| formula | symmetry | method | remark | enthalpy of mixing ΔH_mix from the P-62m end members Zr₃Ti₃GeSi₂ and Zr₃Hf₃GeSi₂ [meV per atom] |
|---|---|---|---|---|
| Zr₃HfTi₂GeSi₂ | Amm2, orthorhombic | LDA | doubtful: it includes the strain energy of another functional's geometry | 5.934 |